Simulation summary

Formula  Symmetry  Case  Functional  ²⁷Al CQ [MHz]  Quadrupolar asymmetry parameter ηQ  ∫(ρ↑ − ρ↓) dV over the atom's Voronoi cell [electrons]  Spin-up minus spin-down s occupation in the atom's PAW sphere [electrons]  p-projected spin magnetization within the atom's PAW sphere [electrons]  d-orbital spin population in the atom's PAW sphere [electrons]
w-AlN  -  nearest-neighbor Y(Al)–Zn(Al) pair, charge +1, spin 1, about C1 symmetry, nucleus: Al with 4 N at 1.87 to 1.91 Å, 4.34 Å from the atom with the most spin  HSE06  5.07  0.37  -0.003  -0.003  -0.004  0.004
α-Al2O3  R-3c  Ca on Al's site next to Si on Al's site, charge +1, spin 1/2, about C1 symmetry, nucleus: Al with 6 O at 1.85 to 1.99 Å, 1.87 Å from the atom with the most spin  HSE06  -1.34  0.70  -0.004  -0.001  -0.003  -0.001